Relaxed structures from a DFT study of interstitial H near the interface of amorphous Al2O3 on monolayer MoS2

They can include metastable forms and reference structures, such as a clean host or a free molecule. Learned potentials proposed many of the starting structures, and made any amorphous part.

A periodic cell (Al60H9Mo16O94S32, charge +1), relaxed in r2SCAN+rVV10:
211
Lattice="12.6898 0 0 0 10.9897 0 0 0 19.6064" pbc="T T T"
H 8.814 6.529 1.128
S 10.051 7.209 1.357
S 3.564 1.607 1.522
S 6.721 1.609 1.514
S 9.907 1.613 1.514
S 1.975 4.348 1.542
S 5.131 4.347 1.51
S 8.309 4.311 1.493
S 11.513 4.331 1.49
S 0.427 7.099 1.479
S 3.565 7.096 1.508
S 6.681 7.125 1.499
S 1.999 9.844 1.523
S 5.142 9.854 1.52
S 8.299 9.878 1.494
S 11.484 9.889 1.507
S 0.376 1.624 1.587
Mo 8.318 6.19 3.016
Mo 11.506 6.178 3.013
Mo 0.372 8.929 3.043
Mo 9.893 8.966 3.042
Mo 1.982 0.693 3.081
Mo 5.146 0.694 3.081
Mo 8.313 0.702 3.068
Mo 11.483 0.697 3.088
Mo 3.561 3.435 3.089
Mo 6.725 3.441 3.068
Mo 0.386 3.459 3.108
Mo 9.913 3.455 3.06
Mo 1.983 6.188 3.067
Mo 5.142 6.176 3.07
Mo 3.575 8.918 3.079
Mo 6.739 8.942 3.068
S 3.565 1.598 4.639
S 6.733 1.616 4.638
S 9.898 1.629 4.627
S 5.151 4.352 4.642
S 8.319 4.384 4.607
S 11.478 4.403 4.614
S 0.374 7.1 4.603
S 3.566 7.09 4.64
S 6.753 7.092 4.606
S 9.911 7.109 4.556
S 1.956 9.818 4.588
S 5.155 9.848 4.639
S 11.483 9.841 4.623
S 8.327 9.856 4.628
S 0.388 1.611 4.654
S 1.981 4.375 4.652
H 1.903 10.593 6.594
H 8.335 7.008 6.77
H 9.155 2.278 7.189
H 3.257 2.342 7.297
O 2.279 2.643 7.321
O 11.392 3.549 7.311
O 2.31 10.902 7.416
O 10.566 9.169 7.624
O 11.66 6.611 7.672
O 8.529 6.912 7.712
O 12.379 0.656 7.813
O 4.739 2.049 7.753
O 0.772 8.918 7.836
O 9.512 1.733 7.897
O 6.657 4.572 7.99
O 1.086 5.363 8.039
O 3.862 4.796 8.098
Al 12.016 4.928 8.109
Al 1.384 1.314 8.193
Al 11.349 2.085 8.224
Al 10.243 7.581 8.183
Al 12.013 9.893 8.208
Al 0.798 7.169 8.29
O 2.747 7.587 8.296
Al 5.262 3.618 8.396
O 4.563 9.903 8.431
Al 2.199 4.059 8.459
Al 2.556 9.392 8.463
Al 7.134 6.086 8.61
O 5.629 7.147 8.579
Al 5.176 0.626 8.691
Al 3.968 6.424 8.762
O 6.845 1.099 9.114
O 0.511 2.768 9.142
Al 8.558 1.437 9.39
Al 5.547 8.739 9.376
O 2.389 1.119 9.641
O 11.583 4.875 9.845
O 10.116 7.261 9.89
O 10.937 1.963 9.982
O 0.262 7.341 9.992
O 12.034 9.919 9.992
O 9.39 0.079 10.152
O 5.258 3.401 10.188
O 2.614 3.768 10.151
O 6.915 9.367 10.236
O 2.19 9.666 10.226
O 7.615 6.206 10.311
O 4.877 0.562 10.5
O 3.707 6.175 10.518
Al 1.598 2.377 10.631
O 8.033 2.602 10.638
Al 11.753 3.355 10.721
Al 11.26 0.31 10.816
Al 11.546 6.457 10.752
Al 6.215 1.942 10.864
O 4.681 8.575 10.901
Al 0.605 8.88 10.9
Al 3.145 0.166 10.951
Al 3.991 4.461 11.103
Al 8.256 10.139 11.073
Al 8.941 7.181 11.311
O 0.23 0.899 11.384
Al 3.443 7.569 11.641
O 0.488 3.254 11.826
Al 6.844 5.638 11.786
O 9.18 8.87 11.84
Al 5.653 9.966 11.756
O 7.076 0.203 11.993
O 10.547 3.598 12.049
O 2.629 1.69 12.137
Al 8.84 3.155 12.074
O 10.256 6.286 12.104
O 1.783 7.958 12.138
O 12.583 5.729 12.245
O 5.326 4.983 12.281
O 12.071 8.445 12.305
O 3.93 10.368 12.426
O 10.67 10.861 12.498
O 5.888 2.306 12.63
O 2.879 4.407 12.637
O 7.717 4.351 12.698
O 7.746 6.831 12.736
Al 0.785 1.548 12.915
Al 10.565 9.138 13.011
Al 1.013 4.453 13.086
Al 10.955 5.001 13.107
Al 0.482 7.199 13.131
O 8.841 1.833 13.21
O 6.228 9.05 13.203
O 4.029 7.147 13.327
Al 7.1 1.275 13.625
Al 3.226 2.73 13.61
Al 10.339 1.077 13.711
Al 6.101 3.848 13.69
O 1.442 0.052 13.816
Al 3.179 10.844 13.884
Al 3.394 5.617 14.024
O 12.026 1.572 14.083
O 1.493 2.881 14.131
Al 8.115 5.777 14.113
O 1.567 5.904 14.148
Al 4.933 8.409 14.179
O 12.194 4.379 14.306
O 9.654 4.868 14.326
O 4.351 3.914 14.482
O 9.495 8.682 14.469
O 3.768 1.322 14.664
O 12.109 7.183 14.666
O 6.894 2.651 14.831
O 6.565 5.29 14.82
Al 7.51 9.168 14.764
O 6.974 10.934 14.812
O 3.675 9.509 14.946
O 11.744 9.782 14.931
Al 0.276 0.003 15.113
O 9.805 0.461 15.223
Al 12.615 2.867 15.381
O 6.051 8.26 15.514
Al 0.085 5.677 15.661
O 8.477 6.623 15.728
O 3.657 5.889 15.832
Al 10.153 7.162 15.756
Al 9.939 4.386 16.041
Al 12.562 8.412 15.993
Al 10.06 9.828 16.027
O 10.828 2.855 16.227
Al 4.462 4.361 16.242
O 0.527 1.335 16.268
O 1.159 9.681 16.274
Al 4.115 1.471 16.413
O 11.037 5.71 16.412
O 8.276 9.654 16.44
O 0.705 4.15 16.476
Al 2.907 9.553 16.528
Al 7.054 2.793 16.596
Al 7.124 5.555 16.605
O 0.995 7.044 16.619
Al 7.101 0.056 16.651
Al 9.879 1.435 16.683
O 3.391 3.049 16.829
O 8.369 4.176 16.796
O 10.92 8.379 16.783
O 5.767 1.351 16.898
O 5.94 4.13 17.069
Al 2.661 6.645 17.13
O 3.053 0.231 17.216
O 8.193 1.478 17.154
Al 5.606 8.112 17.207
O 3.67 8.17 17.348
O 10.601 0.042 17.499
Al 1.998 3.853 17.616
Al 1.392 0.8 17.679
O 6.373 6.695 17.716
O 5.984 9.826 17.708
H 11.37 10.93 18.084
O 2.616 5.326 18.241
H 5.399 10.3 18.309
O 1.553 2.383 18.561
H 0.485 9.903 18.77
O 0.421 10.86 18.774
H 0.994 2.405 19.356

A periodic cell (Al60H9Mo16O94S32, charge +1), relaxed in r2SCAN+rVV10:
211
Lattice="12.6898 0 0 0 10.9897 0 0 0 19.6064" pbc="T T T"
H 11.03 6.502 1.141
S 9.789 7.179 1.372
S 3.618 1.579 1.531
S 6.774 1.582 1.529
S 9.95 1.585 1.526
S 2.031 4.317 1.545
S 5.188 4.318 1.527
S 8.353 4.304 1.505
S 11.557 4.281 1.505
S 0.492 7.093 1.479
S 3.627 7.066 1.516
S 6.748 7.07 1.516
S 2.054 9.822 1.526
S 5.2 9.82 1.529
S 8.349 9.857 1.514
S 11.531 9.851 1.509
S 0.427 1.592 1.594
Mo 8.356 6.14 3.043
Mo 11.544 6.169 3.012
Mo 0.426 8.908 3.047
Mo 2.035 0.665 3.088
Mo 5.198 0.662 3.092
Mo 8.363 0.674 3.086
Mo 11.532 0.665 3.093
Mo 0.441 3.431 3.113
Mo 3.612 3.406 3.099
Mo 6.779 3.41 3.087
Mo 9.956 3.425 3.074
Mo 5.192 6.145 3.088
Mo 2.034 6.16 3.067
Mo 3.626 8.889 3.084
Mo 6.792 8.905 3.08
Mo 9.958 8.936 3.054
S 3.616 1.568 4.649
S 9.953 1.598 4.639
S 8.372 4.339 4.635
S 11.533 4.388 4.613
S 0.421 7.071 4.599
S 3.609 7.062 4.647
S 6.796 7.064 4.63
S 9.961 7.08 4.569
S 2.011 9.791 4.595
S 5.206 9.813 4.646
S 8.381 9.823 4.641
S 11.54 9.813 4.632
S 0.437 1.585 4.659
S 6.781 1.582 4.654
S 5.197 4.319 4.657
S 2.03 4.351 4.657
H 1.887 10.601 6.591
H 8.305 7.036 6.772
H 9.142 2.309 7.198
H 3.245 2.349 7.295
O 2.266 2.651 7.317
O 11.374 3.559 7.309
O 2.293 10.91 7.413
O 10.55 9.178 7.619
O 11.645 6.621 7.669
O 8.512 6.925 7.71
O 12.363 0.664 7.81
O 4.724 2.057 7.751
O 0.756 8.926 7.832
O 9.495 1.748 7.896
O 6.643 4.58 7.99
O 1.071 5.371 8.034
O 3.847 4.804 8.094
Al 12.001 4.937 8.106
Al 1.369 1.323 8.189
Al 11.335 2.095 8.223
Al 10.227 7.59 8.179
Al 11.997 9.902 8.204
Al 0.783 7.177 8.287
O 2.732 7.595 8.292
Al 5.247 3.626 8.393
O 4.547 9.911 8.428
Al 2.184 4.066 8.455
Al 2.541 9.4 8.46
Al 7.119 6.095 8.607
O 5.613 7.155 8.577
Al 5.16 0.634 8.688
Al 3.953 6.432 8.759
O 6.828 1.108 9.113
O 0.496 2.776 9.135
Al 8.541 1.447 9.387
Al 5.531 8.748 9.372
O 2.373 1.127 9.637
O 11.567 4.884 9.842
O 10.1 7.271 9.886
O 10.924 1.972 9.982
O 0.247 7.349 9.989
O 12.018 9.927 9.988
O 9.374 0.089 10.147
O 2.597 3.776 10.148
O 5.241 3.408 10.185
O 6.899 9.376 10.232
O 2.174 9.675 10.222
O 7.6 6.216 10.309
O 4.861 0.569 10.497
O 3.69 6.183 10.515
Al 1.58 2.384 10.627
O 8.017 2.612 10.636
Al 11.734 3.366 10.721
Al 11.53 6.467 10.749
Al 11.245 0.319 10.813
Al 3.128 0.174 10.948
Al 6.199 1.95 10.861
O 4.665 8.584 10.897
Al 0.59 8.889 10.896
Al 3.974 4.469 11.099
Al 8.24 10.149 11.069
Al 8.925 7.191 11.308
O 0.216 0.906 11.38
Al 3.427 7.577 11.638
O 0.471 3.262 11.822
Al 6.829 5.647 11.784
O 9.164 8.879 11.837
Al 5.636 9.975 11.752
O 7.06 0.213 11.989
O 10.529 3.609 12.048
O 2.613 1.699 12.133
Al 8.823 3.164 12.072
O 10.24 6.296 12.1
O 1.767 7.967 12.134
O 12.567 5.738 12.242
O 5.31 4.991 12.277
O 12.055 8.453 12.301
O 3.913 10.376 12.422
O 10.655 10.87 12.495
O 5.872 2.315 12.627
O 2.862 4.416 12.634
O 7.701 4.36 12.696
O 7.73 6.841 12.735
Al 0.77 1.556 12.912
Al 10.549 9.146 13.008
Al 0.996 4.461 13.082
Al 10.938 5.013 13.105
Al 0.466 7.207 13.127
O 8.825 1.841 13.207
O 6.211 9.059 13.199
O 4.013 7.155 13.324
Al 7.084 1.283 13.622
Al 3.21 2.739 13.606
Al 10.324 1.085 13.708
Al 6.085 3.856 13.687
O 1.426 0.061 13.814
Al 3.163 10.853 13.88
Al 3.377 5.626 14.021
O 12.01 1.58 14.08
O 1.477 2.89 14.127
Al 8.097 5.788 14.113
O 1.55 5.913 14.145
Al 4.917 8.419 14.175
O 12.178 4.388 14.303
O 9.638 4.882 14.325
O 4.336 3.923 14.477
O 9.479 8.69 14.466
O 3.753 1.331 14.659
O 12.092 7.19 14.662
O 6.878 2.66 14.827
O 6.547 5.298 14.819
Al 7.494 9.177 14.76
O 6.958 10.943 14.808
O 3.658 9.517 14.942
O 11.728 9.789 14.926
Al 0.26 0.011 15.11
O 9.791 0.469 15.221
Al 12.599 2.875 15.378
O 6.034 8.271 15.51
Al 0.069 5.685 15.658
O 8.459 6.632 15.729
O 3.638 5.896 15.83
Al 10.136 7.169 15.755
Al 9.923 4.394 16.039
Al 12.545 8.42 15.988
Al 10.044 9.835 16.023
O 10.812 2.864 16.223
Al 4.45 4.37 16.237
O 0.51 1.342 16.267
O 1.142 9.689 16.27
Al 4.1 1.481 16.409
O 11.022 5.718 16.413
O 8.26 9.662 16.436
O 0.689 4.158 16.473
Al 2.89 9.562 16.523
Al 7.085 0.064 16.648
Al 7.039 2.8 16.593
Al 7.107 5.563 16.605
O 0.977 7.053 16.616
Al 9.864 1.442 16.68
O 3.376 3.06 16.824
O 8.353 4.183 16.791
O 10.905 8.387 16.78
O 5.752 1.359 16.894
O 8.178 1.486 17.15
O 5.925 4.136 17.066
Al 2.644 6.654 17.128
O 3.038 0.24 17.209
Al 5.587 8.121 17.203
O 3.651 8.179 17.344
O 10.589 0.05 17.494
Al 1.983 3.862 17.611
Al 1.378 0.808 17.676
O 6.345 6.7 17.709
O 5.966 9.835 17.702
H 11.352 10.936 18.085
O 2.59 5.337 18.242
H 5.387 10.309 18.309
O 1.541 2.391 18.557
H 0.481 9.905 18.761
O 0.422 10.863 18.778
H 1.006 2.408 19.367

A periodic cell (Al60H9Mo16O94S32, charge +1), relaxed in r2SCAN+rVV10:
211
Lattice="12.6898 0 0 0 10.9897 0 0 0 19.6064" pbc="T T T"
H 9.918 7.163 0.215
S 3.595 1.607 1.513
S 6.751 1.611 1.508
S 9.932 1.619 1.512
S 2.005 4.348 1.534
S 5.165 4.348 1.507
S 8.333 4.337 1.493
S 11.543 4.334 1.492
S 0.451 7.107 1.473
S 3.601 7.097 1.499
S 6.734 7.107 1.5
S 2.029 9.845 1.517
S 5.179 9.849 1.515
S 8.33 9.878 1.5
S 11.51 9.88 1.505
S 0.405 1.622 1.581
S 9.926 7.122 1.576
Mo 8.306 6.166 3.043
Mo 11.566 6.174 3.025
Mo 0.405 8.932 3.042
Mo 2.014 0.694 3.073
Mo 5.176 0.692 3.073
Mo 8.338 0.703 3.066
Mo 11.515 0.696 3.082
Mo 3.591 3.435 3.081
Mo 6.757 3.437 3.067
Mo 0.417 3.457 3.103
Mo 9.938 3.459 3.06
Mo 2.014 6.193 3.056
Mo 5.171 6.18 3.067
Mo 3.606 8.917 3.07
Mo 6.769 8.936 3.069
Mo 9.929 8.993 3.06
S 0.42 1.611 4.647
S 3.595 1.599 4.631
S 6.758 1.613 4.634
S 9.928 1.629 4.621
S 2.013 4.377 4.643
S 5.176 4.35 4.636
S 8.344 4.359 4.625
S 11.516 4.394 4.616
S 0.421 7.105 4.608
S 3.592 7.091 4.632
S 6.759 7.098 4.624
S 9.941 7.107 4.559
S 1.993 9.822 4.583
S 5.182 9.847 4.632
S 8.348 9.867 4.636
S 11.524 9.852 4.63
H 1.901 10.594 6.59
H 8.317 7.012 6.765
H 9.126 2.249 7.172
H 3.24 2.331 7.297
O 2.263 2.634 7.325
O 11.383 3.534 7.31
O 2.295 10.896 7.42
O 10.557 9.156 7.62
O 11.653 6.598 7.667
O 8.518 6.903 7.705
O 12.365 0.646 7.812
O 4.726 2.038 7.753
O 0.762 8.907 7.834
O 9.491 1.715 7.886
O 6.647 4.56 7.984
O 1.078 5.351 8.037
O 3.854 4.787 8.095
Al 12.009 4.914 8.104
Al 1.367 1.307 8.198
Al 11.321 2.067 8.211
Al 10.234 7.567 8.175
Al 12.002 9.881 8.205
Al 0.788 7.157 8.286
O 2.737 7.577 8.295
Al 5.253 3.607 8.392
O 4.549 9.893 8.427
Al 2.193 4.051 8.458
Al 2.544 9.382 8.46
Al 7.124 6.075 8.6
O 5.618 7.136 8.575
Al 5.163 0.616 8.688
Al 3.959 6.414 8.759
O 6.833 1.088 9.112
O 0.5 2.76 9.155
Al 8.547 1.425 9.386
Al 5.533 8.728 9.37
O 2.376 1.108 9.643
O 11.577 4.86 9.841
O 10.109 7.243 9.881
O 10.919 1.948 9.97
O 0.253 7.329 9.989
O 12.023 9.907 9.989
O 9.378 0.065 10.146
O 5.252 3.392 10.185
O 2.61 3.759 10.15
O 6.9 9.358 10.227
O 2.178 9.655 10.225
O 7.607 6.191 10.302
O 4.867 0.551 10.498
O 3.699 6.166 10.516
Al 1.596 2.371 10.633
O 8.024 2.589 10.634
Al 11.757 3.333 10.705
Al 11.538 6.44 10.745
Al 11.247 0.299 10.811
Al 3.135 0.153 10.949
Al 6.206 1.931 10.86
O 4.668 8.566 10.896
Al 0.595 8.868 10.897
Al 3.986 4.453 11.101
Al 8.241 10.127 11.063
Al 8.931 7.162 11.299
O 0.21 0.891 11.385
Al 3.432 7.56 11.638
O 0.484 3.244 11.826
Al 6.838 5.622 11.778
O 9.165 8.853 11.823
Al 5.642 9.955 11.751
O 7.067 0.192 11.988
O 10.546 3.58 12.037
O 2.621 1.679 12.137
Al 8.838 3.14 12.066
O 10.249 6.272 12.098
O 1.772 7.947 12.137
O 12.575 5.719 12.244
O 5.32 4.971 12.278
O 12.061 8.435 12.306
O 3.921 10.356 12.424
O 10.658 10.844 12.495
O 5.881 2.294 12.626
O 2.871 4.399 12.637
O 7.714 4.336 12.691
O 7.74 6.816 12.726
Al 0.775 1.537 12.914
Al 10.542 9.118 12.986
Al 1.006 4.442 13.085
Al 10.951 4.983 13.096
Al 0.47 7.189 13.131
O 8.837 1.819 13.204
O 6.222 9.038 13.197
O 4.02 7.138 13.323
Al 7.095 1.263 13.62
Al 3.219 2.719 13.609
Al 10.334 1.061 13.71
Al 6.096 3.836 13.686
O 1.435 0.04 13.815
Al 3.173 10.833 13.882
Al 3.386 5.609 14.021
O 12.02 1.558 14.084
O 1.487 2.87 14.13
Al 8.113 5.763 14.102
O 1.556 5.897 14.149
Al 4.928 8.399 14.174
O 12.189 4.367 14.304
O 9.653 4.854 14.318
O 4.347 3.903 14.478
O 9.497 8.672 14.457
O 3.762 1.311 14.661
O 12.092 7.173 14.671
O 6.891 2.64 14.825
O 6.564 5.279 14.813
Al 7.506 9.156 14.759
O 6.971 10.922 14.807
O 3.674 9.5 14.944
O 11.742 9.775 14.962
Al 0.278 10.981 15.12
O 9.8 0.449 15.223
Al 12.611 2.855 15.38
O 6.048 8.249 15.508
Al 0.081 5.664 15.66
O 8.481 6.613 15.713
Al 10.163 7.147 15.727
O 3.652 5.88 15.827
Al 9.937 4.371 16.034
Al 12.558 8.403 16.004
Al 10.06 9.815 16.026
O 10.826 2.841 16.226
Al 4.46 4.352 16.237
O 0.528 1.325 16.27
O 1.165 9.666 16.278
Al 4.114 1.462 16.41
O 11.034 5.694 16.413
O 8.274 9.64 16.434
O 0.703 4.139 16.474
Al 2.912 9.544 16.528
Al 7.1 0.045 16.646
Al 7.052 2.782 16.591
Al 7.125 5.545 16.595
O 0.988 7.032 16.619
Al 9.877 1.421 16.683
O 3.39 3.04 16.824
O 8.367 4.165 16.788
O 10.907 8.356 16.79
O 5.766 1.341 16.893
O 5.939 4.122 17.061
Al 2.658 6.636 17.127
O 3.055 0.222 17.216
O 8.19 1.467 17.15
Al 5.607 8.1 17.202
O 3.671 8.158 17.345
O 10.593 0.027 17.504
Al 1.997 3.844 17.612
Al 1.395 0.793 17.68
O 6.382 6.686 17.708
O 5.983 9.815 17.701
H 11.373 10.921 18.077
O 2.614 5.318 18.236
H 5.407 10.286 18.313
O 1.557 2.376 18.558
H 0.504 9.898 18.787
O 0.419 10.853 18.77
H 1.006 2.396 19.359

A periodic cell (Al60H9Mo16O94S32, net moment 1 μB), relaxed in r2SCAN+rVV10:
211
Lattice="12.6898 0 0 0 10.9897 0 0 0 19.6064" pbc="T T T"
H 9.223 4.996 0.324
S 8.384 4.493 1.312
S 3.536 1.686 1.524
S 6.685 1.695 1.518
S 9.871 1.668 1.482
S 1.944 4.426 1.535
S 5.111 4.414 1.526
S 11.502 4.437 1.478
S 0.374 7.184 1.477
S 3.538 7.166 1.501
S 6.678 7.186 1.487
S 9.885 7.215 1.473
S 1.969 9.919 1.52
S 5.114 9.926 1.507
S 8.28 9.932 1.492
S 11.442 9.933 1.505
S 0.344 1.7 1.57
Mo 8.279 0.772 3.049
Mo 9.884 3.535 2.998
Mo 8.297 6.269 2.998
Mo 11.466 6.276 3.025
Mo 0.344 9.007 3.043
Mo 1.948 0.77 3.072
Mo 5.114 0.756 3.078
Mo 11.448 0.766 3.066
Mo 0.354 3.536 3.095
Mo 3.521 3.515 3.092
Mo 6.652 3.489 3.13
Mo 1.945 6.267 3.059
Mo 5.118 6.25 3.063
Mo 3.544 8.991 3.067
Mo 6.706 9.009 3.055
Mo 9.869 9.022 3.056
S 0.346 1.686 4.636
S 3.531 1.669 4.63
S 9.862 1.715 4.585
S 8.295 4.439 4.56
S 1.935 4.453 4.646
S 11.428 4.466 4.586
S 0.348 7.182 4.604
S 3.534 7.166 4.626
S 6.722 7.166 4.597
S 9.868 7.174 4.583
S 1.932 9.9 4.581
S 5.122 9.909 4.629
S 8.288 9.931 4.617
S 11.456 9.924 4.617
S 6.698 1.656 4.653
S 5.094 4.433 4.664
H 1.982 10.633 6.575
H 8.384 6.946 6.75
H 9.082 1.986 7.049
H 3.24 2.333 7.299
O 2.269 2.64 7.346
O 11.42 3.52 7.311
O 2.315 10.908 7.444
O 10.577 9.155 7.642
O 11.68 6.593 7.678
O 8.55 6.891 7.703
O 12.38 0.648 7.819
O 4.742 2.043 7.768
O 0.785 8.905 7.847
O 9.488 1.653 7.856
O 6.671 4.562 7.996
O 1.103 5.351 8.048
O 3.881 4.793 8.099
Al 12.033 4.904 8.101
Al 1.372 1.315 8.217
Al 11.284 2.039 8.16
Al 10.258 7.561 8.175
Al 12.027 9.88 8.207
Al 0.805 7.153 8.287
O 2.761 7.579 8.307
Al 5.277 3.61 8.392
O 4.577 9.895 8.43
Al 2.225 4.062 8.464
Al 2.557 9.383 8.46
Al 7.153 6.078 8.596
O 5.647 7.14 8.578
Al 5.187 0.616 8.684
Al 3.989 6.42 8.758
O 6.858 1.08 9.112
O 0.527 2.769 9.2
Al 8.575 1.411 9.385
Al 5.562 8.732 9.369
O 2.394 1.111 9.656
O 11.603 4.847 9.839
O 10.906 1.941 9.924
O 10.137 7.238 9.885
O 0.276 7.323 9.995
O 12.05 9.91 9.994
O 9.397 0.05 10.155
O 5.287 3.397 10.189
O 2.656 3.769 10.153
O 6.928 9.353 10.237
O 2.199 9.657 10.23
O 7.634 6.197 10.301
O 4.893 0.552 10.499
O 3.736 6.169 10.519
Al 1.646 2.389 10.644
O 8.052 2.581 10.627
Al 11.814 3.293 10.662
Al 11.564 6.42 10.74
Al 11.252 0.297 10.802
Al 3.162 0.151 10.947
Al 6.235 1.932 10.855
O 4.692 8.572 10.894
Al 0.614 8.863 10.897
Al 4.025 4.458 11.105
Al 8.269 10.113 11.081
Al 8.967 7.158 11.304
O 0.192 0.923 11.383
Al 3.459 7.563 11.635
Al 5.668 9.956 11.749
O 0.525 3.254 11.83
Al 6.871 5.62 11.774
O 9.203 8.846 11.838
O 7.094 0.187 11.993
O 10.593 3.548 12.018
O 2.646 1.679 12.138
Al 8.876 3.136 12.053
O 10.273 6.244 12.091
O 1.799 7.945 12.135
O 12.605 5.717 12.243
O 5.352 4.975 12.286
O 12.089 8.436 12.311
O 3.947 10.357 12.423
O 10.674 10.848 12.493
O 5.906 2.292 12.624
O 2.907 4.397 12.638
O 7.745 4.329 12.674
O 7.772 6.811 12.727
Al 0.788 1.55 12.908
Al 10.585 9.13 13.015
Al 1.038 4.446 13.087
Al 10.983 4.954 13.083
Al 0.496 7.186 13.128
O 8.86 1.82 13.197
O 6.248 9.034 13.191
O 4.048 7.141 13.319
Al 7.123 1.261 13.618
Al 3.244 2.719 13.615
Al 10.357 1.068 13.705
Al 6.124 3.832 13.686
O 1.453 0.045 13.793
Al 3.19 10.834 13.877
Al 3.421 5.608 14.017
O 12.04 1.565 14.082
O 1.514 2.871 14.133
Al 8.151 5.748 14.092
O 1.59 5.894 14.144
Al 4.954 8.403 14.172
O 12.218 4.363 14.302
O 9.678 4.817 14.305
O 4.374 3.899 14.485
O 9.508 8.669 14.463
O 3.781 1.307 14.662
O 12.127 7.169 14.665
O 6.921 2.636 14.822
O 6.599 5.27 14.801
Al 7.533 9.156 14.758
O 6.99 10.92 14.805
O 3.702 9.505 14.939
O 11.755 9.771 14.921
Al 0.301 10.969 15.105
O 9.816 0.45 15.214
Al 12.636 2.85 15.382
O 6.072 8.253 15.506
Al 0.102 5.661 15.66
O 8.511 6.591 15.706
Al 10.179 7.147 15.748
O 3.685 5.886 15.815
Al 9.956 4.364 16.029
Al 12.582 8.397 15.993
Al 10.079 9.817 16.025
O 10.848 2.837 16.227
O 1.192 9.65 16.219
O 0.551 1.315 16.258
Al 4.464 4.349 16.252
Al 4.128 1.452 16.414
O 11.054 5.689 16.399
O 8.293 9.639 16.43
O 0.722 4.135 16.476
Al 2.929 9.542 16.52
Al 7.116 0.037 16.648
Al 7.069 2.772 16.588
Al 7.143 5.533 16.583
O 1.012 7.023 16.617
Al 9.897 1.414 16.681
O 3.4 3.028 16.822
O 8.389 4.157 16.792
O 10.939 8.364 16.773
O 5.784 1.336 16.885
O 5.957 4.111 17.047
O 8.209 1.46 17.146
Al 2.684 6.634 17.117
O 3.06 0.216 17.213
Al 5.625 8.094 17.2
O 3.69 8.156 17.332
O 10.618 0.016 17.481
Al 2.013 3.837 17.62
Al 1.404 0.797 17.683
O 6.388 6.669 17.684
O 5.997 9.806 17.697
H 11.393 10.881 18.061
O 2.67 5.304 18.208
H 5.486 10.244 18.387
O 1.564 2.374 18.558
O 0.375 10.851 18.701
H 0.568 9.962 19
H 1.035 2.38 19.379
